Calculated properties

compound & space group & case & theory & remark & magnetic moment per atom [μB/atom] \\
\hline
Pt$_2$Au & - & (0001)-oriented film, approx. thickness: 14 Å, orientation: {111} (parent cubic basis), substitution: Ni for outermost Pt & PBEsol & - & 0.27 \\
NbFeSe2 & P21/c & sheet, 2 layers & r²SCAN & - & 0.49 \\
tetragonal V$_3$Fe$_2$ & P4/mmm & - & r2SCAN+rVV10 & doubtful & 0.26 \\
tetragonal CrMn$_2$Co & P4/mmm & (110)-oriented surface, 8.1 Å thin film & r²SCAN & doubtful & 1.28 \\